Within PET-OMat-S (machine-learned potential), K3NaO2 (space group Pn-3m) (at 4 GPa) is found to have an atomic volume of 18.9 Å³/atom.
Within r2SCAN+D3(BJ), Bi8Se9 (space group R-3m) (on the lattice of Bi8Te9) is found to have a mean density of states in a window of roughly ±0.4 eV centred on E_F of 0.107 states/eV per atom.
Within PBE, Ge6S3Se2Te (space group P4/mmm) is found to have a ρ of 5.074 g cm⁻³, a mean nearest-neighbour distance of 2.771 Å, a unit-cell parameter a of 3.985 Å, a c-axis length of 16.85 Å and a mean distance d_avg of the 6 nearest atoms from the Ge site of 2.815 Å.
Bi2FeAlO6 (space group R3) was studied in PBEsol (remark: doubtful), where its harmonic mean of the directional hole effective masses equals 4.454 m0.
Pt3Pd (space group Cmmm) (+1% axial strain along [100] at fixed cross-section) was studied in CHGNet 0.3.0 (machine-learned potential), where its strain energy per atom equals 1.333 meV atom⁻¹ and its uniaxial stress (tension positive) equals 2.576 GPa.
Within PBE, Dy4V6Os7 (space group Im-3m) is found to have an atomic volume of 17.5 Å³/atom.
La2NiSnO6 (space group P21/c) was studied in PBE+U, where its calculated energy gap equals 2.99 eV.
Within PBE, NiSi2 (space group Fm-3m) (+2% uniaxial strain along [111]) is found to have a wavenumber of the lowest-lying optical phonon at the Brillouin zone centre (negative if imaginary) of 278.1 cm-1.
Fe6GeAs (space group R-3m) was studied in PBE, where its mean density of states in a window of roughly ±0.2 eV centred on E_F equals 0.756 states/eV per atom, its spin polarization P close to the Fermi level equals -4.77 % and its max. atomic spin moment m_s equals 2.583 μB.
Within LDA+SOC, barium iridate (BaIrO3) (space group Pm-3m) is found to have a mean density of states in a window of roughly ±0.2 eV centred on E_F of 0.644 states/eV per atom.
IrInBi (space group F-43m) was studied in PET-MAD-S 1.6 (machine-learned potential), where its atomic volume equals 23.1 Å³/atom.
Within PBE, a 2D sheet of lead selenide (PbSe) is found to have a VBM depth below vacuum of 4.57 eV.